DFT results

antifluorite lithium telluride, arsenic incorporated on the tellurium sublattice, 25% As substitution by DFT (PBEsol) → unit-cell edge length a 6.329 Å, mean dopant-site bond length (CN = 8) 2.631 Å, ΔV/V (per-atom volumes) -5.416 %
Si10C8SnGe (space group P1) by BLYP (remark: doubtful: it includes the strain energy of another functional's geometry) → ΔH_mix relative to Si5C4Ge (Cm) and Si5C4Sn (Cm) 0.883 meV atom⁻¹
GeSi2N4 (space group Pm) by HSEsol → theoretical widest band gap in the vicinity of the Fermi level 5.195 eV, theoretical energy gap between occupied and unoccupied states 5.195 eV
Hf2TaC3 (space group I4/mmm), (001) surface, 20.4 Å film by DFT (PBEsol) → surface formation energy 1.9 J/m^2
rock-salt SnTe (space group Fm-3m), neutral Te vacancy, 32-atom cell, Te-rich by AM05 (remark: doubtful: it includes the strain energy of another functional's geometry) → formation energy 1.8 eV
wurtzite magnesium telluride, (10-10) face, thickness t = 8.0 Å by HSE06@PBE → ionization energy 6.3 eV
ordered Ge0.125Si0.875 (space group Cmm2), (010) face, 9.5 Å layer with hydrogen surface passivation by DFT (PBEsol) (remark: doubtful: it includes the strain energy of another functional's geometry) → E_surf with the bulk solid and H2 molecules as reference states 0.418 J/m^2
LiFeAs, (100) film, about 8 Å thick, with Cd for the outermost Li by DFT (PBE) → density of states N(E) averaged over approximately EF ± 0.2 eV 0.671 states/eV per atom, spin polarisation in the vicinity of the Fermi level -11.79 %, maximum local spin moment 2.175 μB
InGaAsSb (space group R3m) by MACE-MPA-0 (machine-learned potential) → mean atomic volume 30 A^3/atom
Rb3AuO2 (space group R-3c) by DFT (PBE) → theoretical widest band gap in the vicinity of the Fermi level 1.923 eV, theoretical energy gap between occupied and unoccupied states 1.923 eV
zinc-blende Si0.5Sn0.5, (110) face, 10.7 Å layer with hydrogen surface passivation by DFT (LDA) (remark: doubtful: the pseudopotential, basis or grid may have caused an error) → E_surf with the bulk solid and H2 molecules as reference states 0.141 J/m^2
ordered Ge0.5Si0.5O2 (space group Pmn21) by DFT (PBE) → theoretical band gap Eg 2.3 eV
L12 PtAu3 by DFT (PBEsol) (remark: doubtful: it includes the strain energy of another functional's geometry) → ΔE_mix vs. Fm-3m Au and Fm-3m Pt 42.66 meV atom⁻¹
zirconium ditelluride (space group P-3m1), two-dimensional (2D) nanosheet, 1L by r²SCAN+D3(BJ)+SOC (remark: doubtful: it includes the strain energy of another functional's geometry) → enthalpy of formation -0.9 eV per atom
YScInN3 (space group Imm2) by DFT (PBE) (remark: doubtful) → reciprocal of the direction-averaged inverse hole effective mass 0.640 m_e
GeSi4C (space group P3m1), neutral interstitial fluorine, 24 atoms per supercell, pure elements as reference by SevenNet-l3i5 (machine-learned potential) (remark: doubtful) → formation energy -2.3 eV
AgIn (space group P3m1) by DFT (LDA) (remark: doubtful) → density of states N(E) averaged over approximately EF ± 0.2 eV 0.315 states/eV per atom
ordered W0.5Mo0.5Se1.25Te0.75 (space group P3m1) by PBE+D3(BJ) → unit-cell edge length a 3.354 Å, c lattice constant 26.21 Å
InScO3 (space group R3c), (11-20) face, thickness t = 8.2 Å by DFT (PBE) → electron affinity (EA) 4.6 eV
gallium oxide, (0001)-oriented film, thickness of about 9 Å, with substitution of the outermost Ga by Y by DFT (PBE) (remark: doubtful) → theoretical band gap Eg 1.5 eV
ordered Zn0.5Cd0.5Ge0.5Si0.5O3 (space group R3), copper incorporated on the cadmium sublattice, substituted fraction x = 1/4 by DFT (r2SCAN) → unit-cell edge length a 4.931 Å, c lattice constant 14.27 Å, mean dopant-site bond length (CN = 6) 2.211 Å, ΔV/V (per-atom volumes) -1.953 %
tin dioxide (space group P3121), (0001) face, thickness t = 8.3 Å by PBE+D3(BJ) (remark: doubtful: it includes the strain energy of another functional's geometry) → surface formation energy 0.8 J/m^2
baddeleyite-type hafnium oxide, nitrogen incorporated on the oxygen sublattice (3-fold site), 6.25% N substitution by DFT (PBE) → theoretical widest band gap in the vicinity of the Fermi level 2.736 eV, theoretical energy gap between occupied and unoccupied states 0.600 eV; vs experimental value: undoped HfO2 (monoclinic, P21/c): band gap = 5.7 eV
1T-PtSSe, two-dimensional (2D) nanosheet, 3L by DFT (LDA) (remark: doubtful) → electron affinity (EA) 5.7 eV
WSSe (space group P-3m1) by DFT (LDA) → CBM effective mass 0.53 m_e
SnS2 (space group P42/nmc) by PBE+D3(BJ) → maximum zone-centre phonon frequency ω_max of the modelled cell 374.1 cm^-1
platinum ditelluride (space group P-3m1), (10-10) face, thickness t = 10.5 Å by WC (remark: doubtful: it includes the strain energy of another functional's geometry) → surface formation energy 0.7 J/m^2
silicon (space group P-1), substitutional phosphorus (site 2 of 4), substituted fraction x = 1/32 by DFT (PBE) → unit-cell edge length a 3.900 Å, b-axis length 6.331 Å, c lattice constant 7.188 Å, mean dopant-site bond length (CN = 4) 2.401 Å, ΔV/V (per-atom volumes) -0.419 %
Si2CGe (space group P-4m2), (100) face, thickness t = 15.6 Å by DFT (PBEsol) → surface formation energy 0.5 J/m^2
TiPtSiGe (space group Pmc21) by PET-OMAD-S (machine-learned potential) (remark: doubtful: it relaxed to a cell whose proportions differ from the given one's by over 8%; without LO-TO splitting) → highest phonon wavenumber at q = 0 (without LO–TO splitting) 398 cm^-1
Zn5S3SeTe (space group Imm2), (010) surface, 7.9 Å film by DFT (r2SCAN) → average nearest-neighbor distance 2.342 Å, film thickness measured between the outermost atomic centers 6.575 Å, shortest nearest-neighbor distance 2.270 Å
TiSiC2 (space group P3m1), (11-20) face, thickness t = 9.7 Å by RPBE → theoretical lowest direct band-gap energy E_dir 0.956 eV